fluorinated monoclinic HfO2(001), with 7.6 bridging F per nm², after replacing 3.8 O per nm² by 2 F each (1.05 nm² cell) was studied in r2SCAN+rVV10 (remark: from a provisional projection; the starting surface has a lower form), where its mean F-Hf ICOHP (added F bonded to 2 Hf) equals -4.44 eV and its mean F-Hf bond order ICOBI (added F bonded to 2 Hf) equals 0.45.